DFT results

O at an asymmetric GB (misorientation angle 22°, planes (10 -9 -1 7)/(5 -11 6 7)) in Ru (hcp), lowest arrangement found, 1.69 solute atoms per nm² by r2SCAN meta-GGA (remark: not checked against measurements; the solute changed the boundary's structure) => segregation energy from its most stable site in bulk Ru (negative if bound) (mean per solute atom) -2.54 eV